Compound; Space group; System; experiment; Functional; Remark; Result
Co1 Mn1 Ni2 Pd2; P2/m, #10; [010] axis strained uniaxially by -0.75%; -; HISS; doubtful: the cell isn't fully relaxed; net magnetic moment 1.43 μB per atom
Sb1 Ta5; P-62m, #189; -; -; DFT (LDA); -; formation energy 0.21 eV per atom
Mg2 Pb3 S5; I4/mmm, #139; -; -; vdW-DF2; doubtful: it includes the strain energy of another functional's geometry; formation energy -0.99 eV per atom
Ga1 In7 N5 Sb3; R3m, #160; -; -; DFT-r2SCAN; -; theoretical band gap 0.00 eV
Se1 Te7 V4; P3m1, #156; in the Mo4SeTe7 lattice; -; rev-vdW-DF2; -; "density of states within about 0.4 eV of the Fermi level 0.652 states/eV per atom; spin polarisation near the Fermi level -8.97 %; largest spin moment on one atom 0.849 μB"
Mg1 Mn3 S1 Se1 Te2; Cm, #8; -; -; MACE-MPA-0 (machine-learned potential); -; volume 28.7 Å³ per atom
Co2 Ge1 Pt1 Si1; Amm2, #38; pressurized to 2 GPa; -; DFT-r2SCAN; -; "density of states within about 0.4 eV of the Fermi level 0.459 states/eV per atom; largest spin moment on one atom 1.419 μB"
strontium manganite (SrMnO3); R-3c, #167; moments aligned ferromagnetically; SrMnO3 (cubic, Pm-3m): ordered moment 2.6 μB (for Mn, 77 K); DFT-HSE06; -; largest spin moment on one atom 2.678 μB
Ga2 Hf1 Mg1 N4; P2/m, #10; -; -; DFT-PBEsol; -; volume 10.2 Å³ per atom
MgInSnSb; P4mm; +1.5% uniaxial strain along [001], other dimensions held; -; r2SCAN-L; -; theoretical band gap 0.00 eV
Be1 Se2 Te1 Zn2; P3m1, #156; +0.75% (10-10) biaxial strain; -; DFT-PBEsol; -; "hole mass (harmonic mean over directions) 0.294 m_e; energy relative to the unstrained cell 0.854 meV/atom; mean in-plane stress, positive in tension 0.891 GPa"
Co2 Fe4 Mn1 Ni1; I4/mmm, #139; -; -; DFT-r2SCAN; without LO-TO splitting; highest zone-center phonon frequency 334 cm⁻¹
pyrochlore indium disilicate; -; ε_biax = +2% in the (001) plane, all other strains zero; -; revM06; -; theoretical band gap 5.47 eV
As4 In5 P1; I4/mmm, #139; -; -; DFT (LDA); -; density of states within about 0.2 eV of the Fermi level 0.540 states/eV per atom
SrCd2H6; C2/m; -; -; GLLB-SC; -; mean electron effective mass 0.73 electron masses
Al1 Ga1 In2 S4; C2, #5; pressurized to 6 GPa; -; DFT-PBEsol; -; "longest distance from Al to its first shell of neighbours 2.257 Å; change in volume -15.81 %"